Simulation summary

compound, system, method, result
(2×1) Si(100) with one hydrogen atom chemisorbed on each atom of the surface dimers, "etch step (*Si)SiI3 → *SiI + SiI2(g) (SiI2 leaving; once the site has reacted with 2 HI), lateral cell size: 1.18 nm²", r2SCAN+rVV10, zero-point correction to the activation barrier -0.03 eV
(101) surface of α-cristobalite SiO2 with 4.9 Q³ silanols per nm², "reaction O-Ti(C5Me5)(OMe)2* + H2O → O-Ti(C5Me5)(OH)(OMe)* + MeOH (co-reactant's ligand exchange; following O-H* + Ti(C5Me5)(OMe)3 → O-Ti(C5Me5)(OMe)2* + MeOH; the grafted Ti is bonded to one O of the surface), computational cell spanning 1.63 nm^2", r2SCAN+rVV10, zero-point correction to the activation barrier (from the adsorbed state) -0.03 eV; zero-point correction to the transition-state energy (relative to the separated reactants) 0.07 eV; zero-point correction to the adsorption energy before reaction 0.10 eV; zero-point correction to the reaction energy (from the separated reactants to the separated products) 0.06 eV